DFT results

- perovskite LaLuO3, (111) film at +2% biaxial strain, space group P21/c, pseudocubic axes a ≤ b ≤ c, single domain at 0 K and fixed strain: DFT-LDA (remark: not checked against measurements) smallest principal static dielectric constant εs,min 25.8, middle eigenvalue of the static dielectric tensor 29.3, largest eigenvalue of the static dielectric tensor 35.1
- rocksalt CaO with 8 Ca replaced by Be in a supercell of 16 formula units, single stress-free SQS, space group P1, pseudocubic axes a ≤ b ≤ c, single-domain response at 0 K and constant strain: GGA-PBEsol (remark: the same calculation in r2SCAN+rVV10 missed its lab check; the rock-salt cell is probably only metastable; the rock-salt cell is partly reconstructed) smallest principal static dielectric constant εs,min 8.79, middle eigenvalue of the static dielectric tensor 10.6, largest eigenvalue of the static dielectric tensor 12.7
- Ruddlesden-Popper Sr4Ti3O10 supercell (2 f.u.) containing 1 La on the Sr sublattice and 1 Sc on the Ti sublattice, lowest-energy arrangement found, stress-free, space group P1, axes of the ideal Ruddlesden-Popper cell with a ≤ b, single domain at 0 K, clamped strain: DFT-LDA (remark: the same calculation in r2SCAN+rVV10 missed its lab check; the Ruddlesden-Popper cell can't hold tilts that may lower it; the cell is polar, so this may be a frozen ferroelectric's response) smallest principal static dielectric constant εs,min 29.7, middle eigenvalue of the static dielectric tensor 81.1, largest eigenvalue of the static dielectric tensor 103
- perovskite SrZrO3 with 1 Al for Zr and 1 Nb for Zr in 8 formula units, lowest arrangement found, stress-free, space group P-1, pseudocubic axes a ≤ b ≤ c, single domain at 0 K and fixed strain: r2SCAN+rVV10 with PBEsol's Born charges and ε∞ (remark: this method missed its lab check) smallest principal static dielectric constant εs,min 34.1, middle eigenvalue of the static dielectric tensor 37.1, largest eigenvalue of the static dielectric tensor 71.0